{"formula": "AlRu", "sg": "No. 221", "case": "(4 4 -1)-oriented surface, unreconstructed, vicinal to (110), lowest-energy edge termination in PBEsol at midway chemical potentials, whose least coordinated atom is Al with 7 neighbours, with 0.5 more Al atoms per period than the crystal and its terraces would have", "xc": "r2SCAN+rVV10 on rescaled PBEsol geometries", "remark": "not checked against measurements", "surface energy per unit area (chemical potentials midway between the pure elements' limits) [J/m^2]": 2.74}
{"formula": "free-standing Hf0.5Zr0.5O2 slab (parent phase: polar orthorhombic Pca21, orientation: (011), cation layers: 8)", "case": "polar axis c, Hf and Zr in alternate planes, with 2 H2O taken up on each face and 1 × (H⁺ taken off on the positive face and H⁺ added on the negative face) per 37 Å² cell", "xc": "r2SCAN+rVV10", "remark": "not checked against measurements; rough, as the bare film leaves this phase", "reaction energy per cell of the bare film taking up H2O (negative when exothermic) [eV]": -5.913}
{"formula": "amorphous Ta2O5 with 4.7×10¹⁴ OH/cm²", "case": "reaction MoCl5 → MoCl4* + Cl* at a full inhibitor layer of butylphosphonic acid (bound by BuPO3H2 + OH* → PC4H10O3* + H2O; 4.7 per nm²), 1.27 nm² cell, gas at 10 Pa", "xc": "transition-state theory on optB88-vdW//r2SCAN+rVV10", "remark": "not checked against measurements; from a constrained structure, not a true saddle; one patch of a glass that a learned potential made; the final products' energy is unknown; the slab has a lower form; with estimated vibrations", "log10 of the net rate per site in s⁻¹ at 250 °C, for this reaction in the absence of competing ones": -47.2, "log10 of the net rate per site in s⁻¹ at 400 °C, for this reaction in the absence of competing ones": -36.7, "log10 of the net rate per site in s⁻¹ at 550 °C, for this reaction in the absence of competing ones": -30.0}
{"formula": "elementary step CH2CH* + * → CH2* + CH* on Si-terminated Mo3Si(110)", "xc": "rev-vdW-DF2", "remark": "not checked against measurements", "ΔE_r (each adsorbed species calculated separately) [eV]": 0.39}
{"formula": "Si0.5Ge0.5(100)-(2×1), with one H on each dimer atom", "case": "band of the Si-H stretch of SiH bonded to three Ge (one mode per cell) at the reacting site before the step Si-H* + HfCl4 → Si-HfCl3* + HCl, 1.2 nm² cell", "xc": "r2SCAN+rVV10", "remark": "one random arrangement of the alloy", "harmonic vibrational frequency [1/cm]": 2160, "anharmonic frequency (Morse estimate) [1/cm]": 2078, "harmonic wavenumber ν̃ of the deuterated analogue (D instead of H) [1/cm]": 1554}
{"formula": "bare C54 TiSi2(001) surface", "case": "HfCl4 adsorbed on a full inhibitor layer of butanethiol (bound by BuSH → C4H9S* + H*; 5.1 per nm²), less one molecule per cell,, 1.57 nm² cell", "xc": "r2SCAN+rVV10", "remark": "not checked against measurements; includes a rearrangement of the surface; it binds more strongly between the inhibitors; the slab has a lower form", "molecular adsorption energy, E(surface + molecule) − E(surface) − E(molecule) [eV]": -0.40}
{"formula": "MgO", "case": "O-site C, charge +3, spin 1/2, about Cs symmetry, nucleus: Mg with 6 O at 1.99 to 2.15 Å and 1 C at 2.40 Å, 2.4 Å from the atom with the most spin", "xc": "DD-PBE0 on HSE06 geometries", "remark": "this charge is never the stable one; the isotropic part lacks core polarization", "²⁵Mg Fermi contact term a_iso [MHz]": -0.93, "dipolar hyperfine constant b(²⁵Mg) with A∥ = a + 2b [MHz]": -0.24}
{"formula": "Ge-Si bond oxidation in an aqueous medium with HO2⁻ as the oxidant (SiGe represented by a Ge(SiH3)F2-SiH3 cluster)", "case": "3 further explicit waters, etchant at 1 mol/L, multistep oxidation", "xc": "PBE0-D3(BJ)/SMD//B3LYP-D4", "remark": "this method missed its lab check; ωB97M-V's barriers for Ge and SiGe are far above those from measured etch rates", "activation free energy at 25 °C (largest rise from the reactants or any earlier minimum, on or off the pathway) [kJ/mol]": 58.9, "log10 of the pseudo-first-order Eyring rate constant per bond in s⁻¹ at 25 °C and 1 mol/L etchant": 2.5}
{"formula": "a-InGaO (In:Ga = 1:1)", "case": "In atom (bonded to 6 O; 2.92 Å from the defect) at an O vacancy holding two H (charge +2; as one H on metal and a hydroxyl; the missing O was bonded to 2 In and 1 Ga; nearest metals Ga at 1.9 Å, In at 2.3 Å, In at 2.3 Å, Ga at 3.6 Å and In at 3.7 Å)", "xc": "r2SCAN meta-GGA", "remark": "such values missed their lab check, which had only other elements; a learned potential made the glass", "C_Q (e²qQ/h) of ¹¹⁵In [MHz]": -195, "quadrupole asymmetry parameter η": 0.32}
{"formula": "the first intermediate in the aqueous cleavage of the Ti-O bond of Ti(OH)2F-OTi(OH)3 (a cluster model of TiO2) by HF with H3O⁺", "case": "3 further explicit waters, etchant at 1 mol/L, its parts already together, a path on which the metal first binds the new group; at this point: with the bond whole and a new group other than water on the metal", "xc": "ωB97M-V/SMD//B3LYP-D4", "Ti-O Wiberg bond order (bond to the leaving group)": 1.17, "net atomic charge of the titanium centre from intrinsic atomic orbitals [e]": 1.58, "q_IAO(leaving O) [e]": -0.68}
{"formula": "AlN", "sg": "P63mc", "case": "ordered alloy with Si on 1 of 8 Al sites, wurtzite structure, neutral Al7SiN8 cell of symmetry P3m1, in tension along [0001], other stresses relaxed", "xc": "r2SCAN meta-GGA", "remark": "run without spin, though a magnetic state lies lower at the highest stress", "Cauchy stress at 13.8% tensile strain [GPa]": 30.9, "Cauchy stress at 15% tensile strain [GPa]": 27.1}
{"formula": "gaseous SeEt2", "case": "name: diethylselenium", "xc": "ωB97X-D3(BJ)", "zero-point energy [eV]": 3.626}
{"formula": "gaseous CF2I2", "case": "name: difluorodiiodomethane", "xc": "binary-encounter-Bethe (BEB) theory on Hartree-Fock orbitals with an ωB97M-V threshold", "remark": "not checked against measurements", "10 eV total electron ionisation (EI) cross-section [Å²]": 0.0623, "12 eV total electron ionisation (EI) cross-section [Å²]": 0.910, "15 eV total electron ionisation (EI) cross-section [Å²]": 2.96, "20 eV total electron ionisation (EI) cross-section [Å²]": 5.73, "30 eV total electron ionisation (EI) cross-section [Å²]": 9.39, "50 eV total electron ionisation (EI) cross-section [Å²]": 12.2}
{"formula": "isolated neutral N–Rb diatomic system", "case": "lowest electronic state found, spin-unrestricted", "xc": "scalar-relativistic CCSD(T)", "remark": "unlike r2SCAN's", "net unpaired electron count at an internuclear distance of 1.8 Å": 0.00}
{"formula": "reaction MoH(CO)3(g) + e⁻ → MoH(CO)2⁻(g) + CO⁺(g) + e⁻", "xc": "ωB97M-V//ωB97X-D3(BJ)", "remark": "not checked against measurements; unsure, as CCSD(T) disagrees; a ground state's spin is unsure", "thermochemical threshold E_th(0 K) [eV]": 14.06}
{"formula": "(100) face of β-ZrF4", "case": "reaction Zr(OCH3)2* + F* + Si(CH3)3(OCH3)(g) → Zr(OCH3)3* + SiF(CH3)3(g) at a top Zr atom (originally bonded to 6 F), 1.54 nm² cell", "xc": "r2SCAN+rVV10", "remark": "not checked against measurements; a state may be metastable", "ΔE_uptake of the ligand [eV]": -0.08}
{"formula": "non-crystalline In–Ga–Zn oxide with [In]:[Ga]:[Zn] = 4:2:3", "case": "O atom (bonded to 1 In and 2 Zn; 3.91 Å from the defect) at an O vacancy (charge +2; the missing O was bonded to 2 In and 2 Zn; nearest metals Zn at 2.3 Å, In at 2.5 Å, Zn at 2.6 Å, In at 3.1 Å and In at 3.3 Å)", "xc": "r2SCAN meta-GGA", "remark": "not checked against measurements; a learned potential made the glass; without the cell's charged background, about 0.2 eV higher per unit of positive charge; with the core hole its sign may differ", "O 1s BE shift (initial state only) vs. mean O BE of the defect-free film [eV]": -0.30, "change in the atom's initial-state O 1s binding energy on introducing the defect [eV]": 0.04}
{"formula": "zinc-blende ZnS", "sg": "F-43m", "case": "vacancy of Zn next to a vacancy of Zn, in its lowest form at each charge", "xc": "HSE06 hybrid DFT", "remark": "the pair may not be bound; not checked against measurements", "thermodynamic transition level ε(-2/-3) relative to the valence band maximum at a hydrostatic volumetric strain of -1.5% [eV]": 2.110, "thermodynamic transition level ε(-2/-3) relative to the valence band maximum at a hydrostatic volumetric strain of +1.5% [eV]": 2.160, "thermodynamic transition level -2/-3 above the valence band edge for -2% biaxial strain on (001), in the most stable defect orientation [eV]": 2.157, "thermodynamic transition level -2/-3 above the valence band edge for +2% biaxial strain on (001), in the most stable defect orientation [eV]": 2.117, "defect level E(-2/-3) − E_v in the most stable orientation, uniaxially stressed along [110] to -1% strain [eV]": 2.129, "defect level E(-2/-3) − E_v in the most stable orientation, uniaxially stressed along [110] to +1% strain [eV]": 2.129}
{"formula": "H2* + F* → HF* + H* on IrAl (110), mixed Al–Ir terminated surface", "xc": "optB88-vdW//rev-vdW-DF2", "remark": "the same calculation in rev-vdW-DF2 missed its lab check; only an estimate, as no saddle converged", "energy barrier measured from the isolated adsorbed reactants [eV]": 0.17}
{"formula": "non-crystalline In2O3", "case": "O atom (neighbours In at 2.12 Å (which has 5 O), In at 2.22 Å (5 O), In at 2.24 Å (5 O), In at 2.50 Å (6 O); 3.56 Å from the defect) at an O vacancy holding one H (charge 0; as H on metal; the missing O was bonded to 3 In; nearest metals In at 2.1 Å, In at 2.5 Å, In at 2.5 Å, In at 3.3 Å and In at 3.6 Å)", "xc": "HSE06 on r2SCAN geometries", "remark": "a learned potential made the glass; it may ionize in a larger cell; this form is never the stable one in HSE06", "site-projected s spin magnetisation (PAW sphere) [electrons]": 0.005, "p-electron spin moment of the atom within its PAW sphere [electrons]": 0.044}
{"formula": "amorphous InGaZnO4 of low density (5.24 g/cm³)", "case": "Ga atom (bonded to 4 O; 2.68 Å from the defect) at an O vacancy holding two H (charge +2; as one H on metal and a hydroxyl; the missing O was bonded to 2 Ga and 1 Zn; nearest metals Ga at 1.8 Å, Zn at 2.0 Å, Ga at 2.7 Å, Zn at 3.1 Å and Zn at 3.6 Å)", "xc": "HSE06 on r2SCAN geometries", "remark": "such values missed their lab check; a learned potential made the glass", "⁷¹Ga C_Q [MHz]": 31.9}
{"formula": "Hf(NH)Br2(a) → HfNBr2(a) + H(a) on HfN(100)-Hf/N", "xc": "r2SCAN+rVV10//rev-vdW-DF2", "remark": "the same calculation in rev-vdW-DF2 missed its lab check; the program warned about an electronic state; the barrier may be too low, as DFT didn't follow the whole path", "barrier height from the adsorbed reactant to the transition state [eV]": 0.90}
{"formula": "a-InGaO (In:Ga = 2:1)", "case": "O atom (bonded to 2 In and 1 Ga at 1.83 to 2.22 Å), defect-free, quenched sample 1", "xc": "HSE06 on r2SCAN geometries", "remark": "such values missed their lab check; a learned potential made the glass", "C_Q (e²qQ/h) of ¹⁷O [MHz]": 4.95}
{"formula": "alpha-cristobalite SiO2 (101) surface carrying 4.9 × 10¹⁴ NH2/cm²", "case": "band of the N-C stretch of CH2 bonded to C and N (mixed with the N-C stretch of CH3 bonded to N; skeletal bend at Hf bonded to five N; 2 modes per cell) at the reacting site after the step N-H* + Hf(NEtMe)4 → N-Hf(NEtMe)3* + HNEtMe, 1.6 nm² cell", "xc": "r2SCAN+rVV10", "remark": "such values missed their lab check in r2SCAN+rVV10; one of several forms of this termination; the product may have lower forms", "lowest harmonic normal-mode frequency within the band [1/cm]": 1169, "upper end of the band's harmonic frequency range [1/cm]": 1180, "band position in the harmonic approximation with the electric vector perpendicular to the surface [1/cm]": 1170, "harmonic IR band position for light polarized parallel to the surface [1/cm]": 1175}
{"formula": "F-terminated Si(111) with one F per top-layer Si atom", "case": "etch step (*Si)3Si• + SF6(g) → (*Si)3SiF + SF5(g) (the dangling bond taking F from SF6), 1.15 nm² cell", "xc": "r2SCAN+rVV10", "r(Si-F) at the TS, bond formed [Å]": 2.16, "r(F-S) at the TS, bond broken [Å]": 1.80, "lower limit of the imaginary vibrational frequency at the transition state [1/cm]": 515}
{"formula": "rock-salt VN", "xc": "optB88-vdW//rev-vdW-DF2", "remark": "not checked against measurements; has imaginary modes", "enthalpy of formation at 298 K from solid V and N2 gas at 1 bar (harmonic approximation) [eV atom⁻¹]": -1.163}
{"formula": "SiHBr2_ads → SiHBr_ads + Br_ads on silicon-terminated TaSi2(10-12)", "xc": "RPBE//rev-vdW-DF2", "remark": "no saddle was found on the path", "barrier along the proposed path, relative to the adsorbed reactant [eV]": 0.17}
{"formula": "the reaction OH* → H* + O* on Al/Co-terminated CoAl(110)", "xc": "rev-vdW-DF2", "O-H bond length in the transition state (breaking bond) [Å]": 1.38, "magnitude of the imaginary frequency at the transition state in the rigid-slab approximation [1/cm]": 1245, "net Bader charge of the adsorbate at the transition state [e]": -1.19, "ZPE correction to the forward barrier [eV]": -0.16}
{"formula": "gas-phase dissociative ionization e⁻ + Sn(OH)(OiPr) → Sn(OiPr)⁺ + OH + 2 e⁻", "xc": "r2SCAN-D4//ωB97X-D3(BJ)", "remark": "not checked against measurements", "thermochemical threshold E_th(0 K) [eV]": 10.37}
{"formula": "the reaction WCl5(g) + 3/2 Si3H8(g) → WSi2(s) + 5/2 SiCl2(g) + 6 H2(g)", "xc": "ωB97M-V with measured sublimation enthalpies and rev-vdW-DF2's formation energy of the solid", "remark": "this method missed its lab check", "reaction enthalpy ΔH at T = 298 K [eV]": -2.37}
{"formula": "gas-phase dissociative electron attachment e⁻ + BH(OiPr) → B(OiPr) + H⁻", "xc": "PBE0-D3(BJ)//ωB97X-D3(BJ)", "remark": "not checked against measurements", "thermochemical threshold E_th(0 K) [eV]": 1.92}
{"formula": "an O vacancy near the interface of Al2O3 on GaN(0001)", "case": "2.7 Å into the amorphous Al2O3 from interface 1, the Ga face, (0001), of GaN against Al2O3, total charge 0, reaction: the O vacancy + H2 → 2 H on its cations", "xc": "r2SCAN meta-GGA", "remark": "one path at one site in one model; not checked against measurements", "reverse energy barrier [eV]": 1.76}